Task: estimate the RPBE//rev-vdW-DF2 result for the reaction SiH2Cl2* → SiHCl2* + H* on Co/Si-terminated CoSi(100) precovered with 1.9 (Cp) per nm² (1.56 nm² cell) (remark: the clean surface's value is doubtful; the clean surface's cell may differ in width).
Answer: change in transition-state energy from the clean surface, with both energies relative to the gas -0.08 eV

Task: estimate the RPBE//rev-vdW-DF2 result for the reaction Ni(CH2CHCH2)(Cp)* → Ni(CH2CHCH2)* + (Cp)* on Ni/Si-terminated NiSi(111) precovered with 5.2 Cl per nm² (1.16 nm² cell) (remark: the saddle has no imaginary mode on a rigid slab; the layer rearranges into a higher form than its reference, and a lower one may exist; the search may have missed a lower arrangement of the layer; the clean surface was searched harder than the layer; DFT didn't follow the whole path; it binds differently on the clean surface; the clean surface's value is doubtful).
Answer: change in transition-state energy from the clean surface, with both energies relative to the gas 2.29 eV

Task: estimate the optB88-vdW//rev-vdW-DF2 result for the reaction Ru(Me-amd)2(CO)2* → Ru(Me-amd)(CO)2* + Me-amd* on Al-terminated RuAl(100) precovered with 2.5 CH3 per nm² (1.61 nm² cell, Me-amd: N,N'-dimethylacetamidinate) (remark: the same calculation in rev-vdW-DF2 missed its lab check on clean surfaces' barriers; the barrier may be far too high, as the path may not begin at the reactant's lowest pose; the clean surface was searched harder than the layer; DFT didn't follow the whole path; the clean surface's value is doubtful; it binds differently on the clean surface).
Answer: change in transition-state energy from the clean surface, with both energies relative to the gas -0.75 eV

Task: estimate the rev-vdW-DF2 result for NH3* → NH2* + H* on Mo(321) precovered with 3.0 (CH3)3CN/nm² (1.67 nm² cell) (remark: this method missed its lab check on clean surfaces' barriers; the layer has a lower arrangement that the search missed; counts from the reactant's rearranged layer; the top may be too high, as its layer is in a higher form than the reactant's; the search may have missed a lower arrangement of the layer; the clean surface's cell may differ in width).
Answer: change in transition-state energy from the clean surface, with both energies relative to the gas 0.26 eV

Task: estimate the rev-vdW-DF2 result for the reaction Rh(EtCp)(cod)* → Rh(cod)* + (EtCp)* on Rh(111) precovered with 7.6 O per nm² (1.57 nm² cell, cod: 1,5-cyclooctadiene) (remark: this method missed its lab check on clean surfaces' barriers; the layer has a lower arrangement that the search missed; the layer rearranges into a higher form than its reference, and a lower one may exist; the search may have missed a lower arrangement of the layer; the clean surface's value is doubtful; the saddle is mainly another motion than the bond's breaking; it binds differently on the clean surface).
Answer: change in transition-state energy from the clean surface, with both energies relative to the gas 0.82 eV

Task: estimate the RPBE//rev-vdW-DF2 result for the cleavage of adsorbed SiHCl3 to adsorbed SiCl3 plus adsorbed H on Ru/Si-terminated CsCl-type RuSi(110) precovered to 3.1 PF3 per nm² (0.97 nm² cell) (remark: the clean surface's value is doubtful).
Answer: change in transition-state energy from the clean surface, with both energies relative to the gas 1.09 eV

Task: estimate the r2SCAN+rVV10//rev-vdW-DF2 result for ScBr3* → ScBr2* + Br* on Al/Sc-terminated Al3Sc(111) with 8.6 preadsorbed CH3 per nm² (1.16 nm² cell) (remark: the same calculation in rev-vdW-DF2 missed its lab check on clean surfaces' barriers; the barrier may be too high, as the path starts above the reactants' lowest state; the saddle has no imaginary mode on a rigid slab; it binds differently on the clean surface).
Answer: change in transition-state energy from the clean surface, with both energies relative to the gas 2.68 eV

Q: What does rev-vdW-DF2 give for the reaction Ti(CH3)Cl3* → TiCl3* + CH3* on Al-terminated γ-TiAl(110) precovered with 6.6 C2H5 per nm² (1.37 nm² cell) (remark: this method missed its lab check on clean surfaces' barriers; the barrier may be far too high, as the path may not begin at the reactant's lowest pose; the surface itself rearranges; the layer rearranges into a higher form than its reference, and a lower one may exist; may include a further rebuilding of the surface; it binds differently on the clean surface)?
A: The change in transition-state energy from the clean surface, with both energies relative to the gas is 4.19 eV.

Task: estimate the RPBE//rev-vdW-DF2 result for F loss from adsorbed IrF6 to give IrF5* and F* on the Al/Ir termination of IrAl(110) after preadsorption of 7.8 H atoms nm⁻² (1.02 nm² cell) (remark: the layer rearranges into a higher form than its reference, and a lower one may exist; the clean surface's value is doubtful).
Answer: change in transition-state energy from the clean surface, with both energies relative to the gas -0.11 eV

Q: What does r2SCAN+rVV10//rev-vdW-DF2 give for the reaction MoBr4* → MoBr3* + Br* on Si-terminated Mo3Si(110) precovered with 7.4 Br per nm² (1.35 nm² cell) (remark: the same calculation in rev-vdW-DF2 missed its lab check on clean surfaces' barriers; it binds differently on the clean surface)?
A: The change in transition-state energy from the clean surface, with both energies relative to the gas is 5.10 eV.

Task: estimate the RPBE//rev-vdW-DF2 result for H2O* → OH* + H* on Ru(0001) precovered with 2.9 CH2CHCH2/nm² (1.02 nm² cell) (remark: it binds differently on the clean surface).
Answer: change in transition-state energy from the clean surface, with both energies relative to the gas 0.12 eV

Q: What does rev-vdW-DF2 give for the reaction AlH3(N(CH3)3)* → AlH3* + N(CH3)3* on Al/Rh-terminated RhAl(110) precovered with 15.8 Rh per nm² (1.01 nm² cell) (remark: this method missed its lab check on clean surfaces' barriers; only an estimate, as no saddle converged; the clean surface's value is doubtful)?
A: The change in transition-state energy from the clean surface, with both energies relative to the gas is 0.35 eV.

Task: estimate the optB88-vdW//rev-vdW-DF2 result for the reaction N2H4* → 2 NH2* on Ir(111) precovered with 1.9 (Cp) per nm² (1.61 nm² cell) (remark: the same calculation in rev-vdW-DF2 missed its lab check on clean surfaces' barriers; the layer has a lower arrangement that the search missed; the clean surface's cell may differ in width).
Answer: change in transition-state energy from the clean surface, with both energies relative to the gas 0.47 eV

Q: What does optB88-vdW//rev-vdW-DF2 give for the elementary step *SiH3Cl → *SiH3 + *Cl on Si-terminated C54-TiSi2(111) in the presence of 1.7 preadsorbed C6H6 per nm² (1.82 nm² cell) (remark: the same calculation in rev-vdW-DF2 missed its lab check on clean surfaces' barriers; only an estimate, as no saddle converged; the clean surface's value is doubtful; the clean surface's cell may differ in width)?
A: The change in transition-state energy from the clean surface, with both energies relative to the gas is -0.33 eV.

Task: estimate the r2SCAN+rVV10//rev-vdW-DF2 result for Al(CH3)2Cl* → Al(CH3)Cl* + CH3* on iPr-amd-precovered (1.2 nm⁻²) Al/Ni-terminated NiAl(110) (1.64 nm² cell, iPr-amd: N,N'-diisopropylacetamidinate) (remark: the same calculation in rev-vdW-DF2 missed its lab check on clean surfaces' barriers; the barrier may be too high, as the path starts above the reactants' lowest state; the saddle has no imaginary mode on a rigid slab; the clean surface's cell may differ in width).
Answer: change in transition-state energy from the clean surface, with both energies relative to the gas 0.19 eV

Task: estimate the RPBE//rev-vdW-DF2 result for the reaction Si3H8* → SiH3SiH2* + SiH3* on Si-terminated NbSi2(10-12) precovered with 6.5 Br per nm² (1.53 nm² cell) (remark: the surface itself rearranges; the layer rearranges into a higher form than its reference, and a lower one may exist; only an estimate, as no saddle converged; it binds differently on the clean surface; the clean surface's value is doubtful).
Answer: change in transition-state energy from the clean surface, with both energies relative to the gas 3.95 eV